DFT results

According to r2SCAN, the Mössbauer hyperfine parameters of 197Au in BaAu(HF₂)F₄ in P1̄ has a quadrupole splitting (Au) of -2.01 mm/s, a field gradient Vzz (Au) of -18.1 ×10²¹ V/m² and a field gradient's asymmetry (Au) of 0.52.

At the r2SCAN level, HfPtCu in Cmcm shows a field gradient Vzz (Hf) of 11.6 ×10²¹ V/m², a field gradient's asymmetry (Hf) of 0.00, a quadrupole coupling size (Hf) of 947 MHz, a highest NQR line (Hf) of 203 MHz, a field gradient Vzz (Pt) of -9.08 ×10²¹ V/m² and a field gradient's asymmetry (Pt) of 0.61.

According to r2SCAN, ordered Ba₀.₇₅Sr₀.₂₅Si₂O₂N₂ in P1 has a refractive indices for light polarised (at θ = 6° from z and φ = 68° from x) of 1.824, a refractive indices for light polarised (at θ = 85° from z and φ = −94° from x) of 1.862 and a refractive indices for light polarised (at θ = 88° from z and φ = 176° from x) of 1.883.

According to r²SCAN+rVV10 shifted to the HSE06 gap, C7H14AgF3O3S4Si in P21 has an onset of direct absorption at 10 per μm of 5.82 eV.